Calculated properties

InMnP in P4/nmm, #129; LDA; volume per atom 15 Å³ per atom
C4MoTi2W in P2/m, #10; PET-MAD-S 1.6 (machine-learned potential); volume per atom 10 Å³ per atom